r2SCAN+rVV10 run on Sr3CuGe2 (Pnma) finished: shear modulus μ = 17 GPa, Young's modulus E = 44 GPa
r²SCAN run on V3KO7 (Pmmn, orthorhombic) finished: shear modulus μ = 26 GPa, Young's modulus E = 62 GPa
r²SCAN run on CuPt3Tb4 (Pm, monoclinic) finished: shear modulus μ = 33 GPa, Young's modulus E = 89 GPa
r2SCAN+rVV10 run on Zr2PSe2 (R-3m, rhombohedral) finished: shear modulus μ = 32 GPa, Young's modulus E = 79 GPa
r2SCAN+rVV10 run on Sn2CdBeP4 (I-4, tetragonal) finished: shear modulus μ = 41 GPa, Young's modulus E = 104 GPa
r²SCAN run on Mo7CoBa24O48 (P-1, triclinic) finished: shear modulus μ = 39 GPa, Young's modulus E = 102 GPa
r²SCAN run on YInSe2 (R-3m) finished: shear modulus μ = 24 GPa, Young's modulus E = 60 GPa
PBEsol run on Zr4Co2In5 (P2/m) finished: shear modulus μ = 59 GPa, Young's modulus E = 148 GPa
r2SCAN+rVV10 run on TlPt3As (P4mm, tetragonal) finished: shear modulus μ = 58 GPa, Young's modulus E = 154 GPa
r²SCAN run on Ga2CdSe2S2 (C2, monoclinic) finished: shear modulus μ = 22 GPa, Young's modulus E = 57 GPa
r2SCAN+rVV10 run on AlBa3P3 (Cmce, orthorhombic) finished: shear modulus μ = 21 GPa, Young's modulus E = 54 GPa
r2SCAN+rVV10 run on SnV2O6 (P42/mnm) finished: shear modulus μ = 119 GPa, Young's modulus E = 308 GPa